First-principles data

an isolated pair of neutral B and O atoms, lowest electronic state found, classical scattering by the repulsive part of the potential, by centre-of-mass energy by scalar-relativistic PBE0 (remark: not checked against measurements) => elastic momentum-transfer cross section Qm at 100 eV 1.13 Å², elastic momentum-transfer cross section Qm at 300 eV 0.561 Å², elastic momentum-transfer cross section Qm at 1000 eV 0.195 Å², elastic momentum-transfer cross section Qm at 3000 eV 0.0628 Å²
I41/amd TiO2 (anatase) as a freestanding (112) slab 6 cation layers thick, unpassivated by r2SCAN on r2SCAN+rVV10 geometries (remark: not checked against measurements) => surface energy γ (mean of both faces) 0.99 J m-2, magnitude of the vacuum-level offset between the two faces 0.01 eV
amorphous WO3 with 4.1 OH per nm² (a model of tungsten's native oxide) versus amorphous SiO2 with 4.1 OH per nm², initial uptake of HfCl4 with no inhibitor, precursor at 10 Pa by transition-state theory on rev-vdW-DF2//r2SCAN+rVV10 (no better than guessing on published processes) (remark: this method missed its lab check on sticking probabilities; first steps on ideal surfaces, not a film's selectivity; one patch of a glass that a learned potential made; the slab has a lower form; this approach missed its lab check on selectivity) => lg of the uptake rate on surface-oxidised W relative to that on SiO2, at 150 °C 0.1, lg of the uptake rate on surface-oxidised W relative to that on SiO2, at 250 °C 0.4, lg of the uptake rate on surface-oxidised W relative to that on SiO2, at 350 °C 0.9
bare Cu(111), S atom (bonded to H and C, and to Cu of the surface) of intact adsorbed MeSH, coverage 1.14 per nm² by r2SCAN on r2SCAN+rVV10 geometries => ground-state QTAIM charge of S 0.04 e, Q_Bader of S (final state, incl. core-hole charge) -0.11 e, adsorbate Bader electron gain in the core-hole state (overstates charge transfer) 0.60
amorphous Si3N4 with 4.3×10¹⁴ cm⁻² NH2 and 4.3×10¹⁴ cm⁻² NH, reaction [C5H9O2]* + Ru(EtCp)2 → EtCp* + [C5H9O2]Ru(EtCp) (Ru(EtCp)2 = bis(ethylcyclopentadienyl)ruthenium) at a full inhibitor layer of pivalic acid (bound by tBuCOOH + NH2* → C5H9O2* + NH3; 3.4 per nm²), surface cell area 1.16 nm² by optB88-vdW//r2SCAN+rVV10 (remark: not checked against measurements; from a constrained structure, not a true saddle; its edge-sharing tetrahedra may be unusually reactive; one patch of a glass that a learned potential made; other bonds change too; the slab has a lower form) => ETS relative to the separated reactants 8.37 eV, activation barrier from the adsorbed state 9.22 eV
gaseous nitrous oxide (N2O), N atom (bonded to N), molecule in isolation by r2SCAN ΔSCF on r2SCAN+rVV10 geometries => N 1s BE (vs. E_vac, one-point calibration to experiment) 408.52 eV, ΔBE(N 1s) vs. gas-phase NH3 (reference N bonded to 3 H) 3.00 eV, initial-state N 1s chemical shift referenced to N bonded to 3 H atoms in the free NH3 molecule 3.11 eV, final-state relaxation contribution to the N 1s chemical shift from nitrogen bonded to 3 hydrogen atoms in the free NH3 molecule -0.11 eV
hydroxylated monoclinic ZrO2 (-111) facet with 4.5 μ-OH groups per nm², surface O atom (bonded to Zr, and to Zr of the adsorbate; accepting an H bond from O; 0.3 Å above the adsorbate-free surface's top heavy atom) beside the adsorbed product of the step O-H* + ZrCp(NMe2)3 → O-Zr(C5H5)(NMe2)2* + HNMe2, surface coverage 0.75 nm⁻² by r2SCAN ΔSCF on r2SCAN+rVV10 geometries (remark: its lab check passed, but had no case like this; the product may have lower forms) => binding energy Eb of the oxygen 1s level with respect to the vacuum level of the surface without adsorbates (calibrated to one measured line) 534.21 eV, O 1s BE shift from the substrate signal -0.46 eV, initial-state contribution to the O 1s core-level shift relative to the substrate peak -0.37 eV, final-state relaxation term in BE(O 1s) − BE(substrate O 1s) -0.09 eV
methylated amorphous SiO2 (a model of SiOCH), with 2.8 Si-CH3 and 1.4 OH per nm², acetylacetone (enol) adsorbed, 1.45 nm² cell, gas at 10 Pa by transition-state theory on rev-vdW-DF2//r2SCAN+rVV10 (remark: not checked against measurements; one patch of a glass that a learned potential made; the slab may have a lower form) => lg θeq for molecular adsorption at 250 °C, with no reactions considered -6.6
fluorinated (10-10) facet of wurtzite-phase ZnO carrying 11.9 F per square nanometre, reaction Zn(CH3)2* → Zn vacancy + Zn(CH3)2(g) at a top Zn atom (originally bonded to 4 F and 1 O), 1.34 nm² supercell by r2SCAN+rVV10 (remark: not checked against measurements; a state may be metastable; the surface is metastable, as it has a lower form) => desorption energy of the etching product 1.16 eV
H2 adsorbed on Ru(0001) precovered with 1.9 dmpd per nm², 1.59 nm² cell, dmpd: 2,4-dimethylpentadienyl by RPBE//rev-vdW-DF2 (remark: the same calculation in rev-vdW-DF2 missed its lab check on clean surfaces; an adsorbed state may be short-lived) => ΔE_ads (negative for stable adsorption) 0.02 eV
gaseous Ru(OSiH3)Cp(CO)2 by ωB97X-D3(BJ) => net dipole moment 5.44 D
single N-for-O substitution in amorphous-phase InGaZnO4, O site, original bond lengths 1.91 Å (Zn) and 2.16, 2.16, 2.29 Å (In) by HSE (remark: a learned potential made the glass; not checked against measurements, and a related check on crystals missed; one site in one model) => charge-state transition level (-/+) referenced to the VBM 1.30 eV
clean (10-10) surface of AlN following HBr adsorption to a coverage of 3.2 molecules/nm², 0.93 nm² supercell by r2SCAN+rVV10 => avg. Bader partial charge prior to modification, surface N binding 1 added H -2.42 e, mean Bader charge of surface N bonded to 1 added H, after modification -2.08 e, initial mean bond distance to back-bonded Al neighbours, intact bonds, for surface N that takes up 1 added H 1.804 Å, mean interatomic distance along intact N–Al back bonds in the modified surface, for surface N binding 1 added H 1.888 Å
hydroxylated rutile SnO2(110), with 4.7 terminal OH and 4.7 bridging OH per nm², after replacing 2.3 OH per nm² by Cl, reaction OH(surface) + 1/2 Cl2(g) → Cl(surface) + 1/2 O2(g) + 1/2 H2(g), 1.29 nm² supercell by rev-vdW-DF2//r2SCAN+rVV10 (remark: not checked against measurements; sensitive to the slab's thickness) => cumulative average reaction energy up to this coverage, starting from zero 1.24 eV
corundum (aluminum oxide), complex of a substitutional C impurity at the Al site and a substitutional Ca impurity at the Al site, charge 0, C1 symmetry, local vibrational mode: the 2nd highest of 3 by r²SCAN (remark: its lab check passed, but had no case like this) => harmonic vibrational frequency 1355 cm⁻¹, harmonic vibrational wavenumber after ¹²C → ¹³C isotopic substitution of the defect's C 1318 cm⁻¹, ω_harm (¹⁶O→¹⁸O, one O at 1.29 Å from defect C) 1343 cm⁻¹
gas-phase silyl group transfer between SiH3N(CH3)2 and SiH2Cl2 producing CH3N(CH3)SiH2SiHCl2 and H2 by ωB97X-D3(BJ) => ΔSr(T = 298 K, P = 1 bar) -46.6 J/(mol K), vibrational zero-point term in ΔrH -13.3 kJ mol⁻¹